First-principles data

Compound; Space group; System; Functional; Remark; Energy of substitution [eV]
chalcopyrite CuInS2; I-42d, no. 122; Ir dopant on a Cu site (Ir_Cu), 1/8 substitution; r2SCAN+D3(BJ); doubtful: it includes the strain energy of another functional's geometry; 2.91